Calculated properties

isolated slab with 6 metal-atom layers built from bulk ferroelectric Pca21 Hf0.5Zr0.5O2 in the (100) orientation, +3% in-plane biaxial strain, no adsorbates, polar axis along [001], Hf and Zr on alternating planes; r2SCAN+rVV10 (remark: not checked against measurements); in-plane σ_bulk parallel to the 5.19 Å cell edge at the same strain (σ > 0 in tension) 13.10 GPa; in-plane stress perpendicular to the 5.19 Å cell edge in the bulk crystal at the same strain (tensile positive) 13.47 GPa; absolute in-plane shear stress of the equally strained bulk along the 5.19 Å lattice vector 0.01 GPa